Q: What does optB86b-vdW give for a neutral Sc vacancy in ScNbO4 (Pmc21) (24-atom cell, from the pure elements) (remark: doubtful: it includes the strain energy of another functional's geometry)?
A: The formation enthalpy is 13.9 eV.

Q: What does revTPSS give for the neutral manganese vacancy (V_Mn) in manganese diboride (P6/mmm, #191) (supercell size: 24 atoms, chemical potential limit: B-rich) (remark: doubtful: it includes the strain energy of another functional's geometry)?
A: The formation enthalpy is 0.7 eV.

Task: estimate the r2SCAN meta-GGA result for a neutral Y vacancy in Na3CaYSe4 (P-43m) (36-atom cell, from the pure elements).
Answer: formation enthalpy 9.0 eV

Q: What does MACE-MPA-0 (machine-learned potential) give for the neutral phosphorus vacancy (V_P) (site 3 of 7) in Ga4Al4P7As (P3m1, #156) (48 atoms per supercell, pure elements as reference)?
A: The formation enthalpy is 2.9 eV.

Task: estimate the PW91 result for a neutral Ti-on-Zr antisite in TiZrN2 (R-3m) (28-atom cell, from the pure elements) (remark: doubtful: it includes the strain energy of another functional's geometry).
Answer: formation enthalpy 0.0 eV

Task: estimate the MACE-MPA-0 (machine-learned potential) result for the neutral phosphorus vacancy (V_P) (next to 2 Ga and 2 In) in In2Ga2AlP5 (Cm, #8) (30 atoms per supercell, pure elements as reference).
Answer: formation enthalpy 2.0 eV

Task: estimate the DFT (PBEsol) result for a neutral gallium antisite on the indium site (Ga_In) in InGa3N4 (P63mc, #186) (48 atoms per supercell, pure elements as reference).
Answer: formation enthalpy -1.2 eV

Q: What does PET-OMat-S (machine-learned potential) give for a neutral native lithium interstitial (Li_i) in lithium bismuthate (R-3, #148) (40 atoms per supercell, pure elements as reference)?
A: The formation enthalpy is -3.0 eV.

Q: What does DFT (PBEsol) give for the neutral chromium vacancy (V_Cr) in CrCS (Pmn21, #31) (24 atoms per supercell, pure elements as reference)?
A: The formation enthalpy is 2.4 eV.

Q: What does PET-OMAD-S (machine-learned potential) give for a neutral silicon antisite on the tin site (Si_Sn) in SnSi2O6 (C2, #5) (36 atoms per supercell, pure elements as reference)?
A: The formation enthalpy is -4.3 eV.

Task: estimate the DFT-LDA result for a neutral tellurium antisite on the selenium site (Te_Se) (next to 3 Mo) in TiMoSe2Te2 (P3m1, #156) (24 atoms per supercell, pure elements as reference) (remark: doubtful: it includes the strain energy of another functional's geometry).
Answer: formation enthalpy 0.5 eV

Task: estimate the revPBE+D3(BJ) result for neutral hydrogen in an interstitial position (H_i) in GaTeCl (Pnnm, #58) (24 atoms per supercell, pure elements as reference) (remark: doubtful: it includes the strain energy of another functional's geometry).
Answer: formation enthalpy 1.8 eV

Q: What does DFT (PBEsol) give for a neutral iodine antisite on the chlorine site (I_Cl) in H12CrN4Cl2I (C2/m, #12) (40 atoms per supercell, pure elements as reference)?
A: The formation enthalpy is 1.1 eV.

Task: estimate the MACE-MPA-0 (machine-learned potential) result for a neutral magnesium antisite on the aluminum site (Mg_Al) in MgInAlO4 (R3m, #160) (28 atoms per supercell, pure elements as reference).
Answer: formation enthalpy 1.5 eV

Q: What does LAK give for the neutral molybdenum vacancy (V_Mo) in NbMoS2Se2 (P-6m2, #187) (24 atoms per supercell, pure elements as reference) (remark: doubtful: it includes the strain energy of another functional's geometry)?
A: The formation enthalpy is 5.3 eV.

Q: What does MACE-MPA-0 (machine-learned potential) give for the neutral potassium vacancy (V_K) in potassium tantalate (P4/mmm, #123) (in-plane strain: -1% biaxial, plane: (001), cell size: 30 atoms, μi = μi(pure element))?
A: The formation enthalpy is 3.4 eV.

Q: What does DFT (PBE) give for neutral oxygen in an interstitial position (O_i) in NaCl-type zirconium monoarsenide (supercell size: 32 atoms, chemical potential limit: Zr-rich)?
A: The formation enthalpy is -1.8 eV.

Q: What does SevenNet-l3i5+D3(BJ) (machine-learned potential) give for the neutral oxygen vacancy (V_O) (next to 1 Ge) in HfZrTiGeO8 (I-4, #82) (24 atoms per supercell, pure elements as reference)?
A: The formation enthalpy is 3.9 eV.

Task: estimate the DFT-LDA result for the neutral molybdenum vacancy (V_Mo) (site 1 of 2) in NbMo3S8 (P-6m2, #187) (36 atoms per supercell, pure elements as reference) (remark: doubtful: it includes the strain energy of another functional's geometry).
Answer: formation enthalpy 7.1 eV

Task: estimate the MACE-MPA-0+D3(BJ) (machine-learned potential) result for a neutral Te vacancy in a sheet of Al2TeSe (36-atom cell, from the pure elements).
Answer: formation enthalpy 1.8 eV

Task: estimate the DFT (PBE) result for a neutral native nitrogen interstitial (N_i) in BC2N (P2221, #17) (in-plane strain: -0.8% biaxial, plane: (010), cell size: 64 atoms, μi = μi(pure element)) (remark: doubtful: it includes the strain energy of another functional's geometry).
Answer: formation enthalpy 8.3 eV

Task: estimate the DFT (PBEsol) result for the neutral oxygen vacancy (V_O) in rutile germanium dioxide (supercell size: 48 atoms, chemical potential limit: O-rich).
Answer: formation enthalpy 4.6 eV

Task: estimate the DFT-LDA result for the neutral silicon vacancy (V_Si) (next to 1 C) in CSi3 (P3m1, #156) (supercell size: 36 atoms, chemical potential limit: Si-rich) (remark: doubtful: it includes the strain energy of another functional's geometry).
Answer: formation enthalpy -0.1 eV

Task: estimate the WC result for the neutral germanium vacancy (V_Ge) in L21 Ni2ZnGe (32 atoms per supercell, pure elements as reference) (remark: doubtful: it includes the strain energy of another functional's geometry).
Answer: formation enthalpy 2.0 eV